First-principles data

r2SCAN predicts that LaMg6Ag4 [P-6m2] has a stiffness matrix element C11 of 76.6 GPa, a stiffness matrix element C12 of 44.7 GPa, a stiffness matrix element C13 of 46.8 GPa, a stiffness matrix element C33 of 78.1 GPa and a stiffness matrix element C44 of 30.0 GPa. HSE06 predicts that KAgBr4 [C2/c] has a calculated bandgap energy of 1.39 eV. r2SCAN gives HfPdCuZn [F-43m] an average net Bader charge per Hf atom of 1.69 e, an average net Bader charge per Pd atom of -1.19 e, an average net Bader charge per Cu atom of -0.57 e and an average net Bader charge per Zn atom of 0.07 e. r2SCAN predicts that LaPtAuIn2 [P4/nmm] has an electronic density of states at the Fermi level N(E_F) of 0.55 per eV per atom.